Calculated properties

According to r2SCAN, Ir5Pd (Cmmm) has a mean Bader charge (Ir) of -0.01 e and a mean Bader charge (Pd) of 0.06 e.
At the r2SCAN+rVV10 level, GeSb2Te4 (Pbam) shows a mean Bader charge (Ge) of 0.47 e, a mean Bader charge (Sb) of 0.49 e and a mean Bader charge (Te) of -0.36 e.
At the r2SCAN+rVV10 level, Ba2AuAl (R3m) shows a mean Bader charge (Ba) of 0.83 e, a mean Bader charge (Au) of -2.20 e and a mean Bader charge (Al) of 0.54 e.
At the r2SCAN+rVV10 level, K4La3ScS8 (R-3m) shows a mean Bader charge (K) of 0.81 e, a mean Bader charge (La) of 1.91 e, a mean Bader charge (Sc) of 1.92 e and a mean Bader charge (S) of -1.36 e.
According to r2SCAN, CuAg2ZnGa (Imm2) has a mean Bader charge (Cu) of -0.06 e, a mean Bader charge (Ag) of -0.15 e, a mean Bader charge (Zn) of 0.21 e and a mean Bader charge (Ga) of 0.15 e.
According to r2SCAN, Ca2Mg (I4/mmm) has a mean Bader charge (Ca) of 1.07 e and a mean Bader charge (Mg) of -2.15 e.
At the r2SCAN level, Sr2CuTiS5 (Cmc21) shows a mean Bader charge (Sr) of 1.53 e, a mean Bader charge (Cu) of 0.60 e, a mean Bader charge (Ti) of 1.88 e and a mean Bader charge (S) of -1.11 e.
According to r2SCAN, MnNi4Sb (C2/m) has a mean Bader charge (Mn) of 0.68 e, a mean Bader charge (Ni) of -0.20 e and a mean Bader charge (Sb) of 0.11 e.